Simulation summary

At the RPBE on r2SCAN geometries level, interstitial Cd (Cd_{i}) in TiB2 (P6/mmm, hexagonal) (remark: not checked against measurements; may not be converged with the cell's size; it pushes an atom of B off its site) shows a solution energy of Cd relative to bulk Cd of 12.84 eV.
At the LAK on r2SCAN geometries level, zinc-doped SiGe (F-43m) with a dopant concentration of 7.3×10²⁰ atoms/cm³ (3.12% of the silicon replaced) (atomically ordered alloy, neutral dopants on a regular lattice, r2SCAN cell of the dopant-free crystal, SOC off) (remark: not checked against measurements) shows a theoretical energy gap of the pure host crystal of 1.112 eV.